Zn2STe [P3m1], (11-20) biaxial strain, ε = -1.5% by HSE06@PBE -> theoretical lowest direct bandgap 1.060 eV